First-principles data

bare Ru(0001) slab, full inhibitor layer of ethanethiol (bound by EtSH → C2H5S* + ½ H2), inhibitor coverage 6.3 nm⁻² (molecules), 1.57 nm² cell by r2SCAN+rVV10 → mean length of the S-Ru bonds to the surface 2.36 Å, mean Bader charge of a molecule's largest adsorbed fragment -0.34 e, change in the cell's dipole moment from the uninhibited surface (positive if its positive end points outward) 1.90 e Å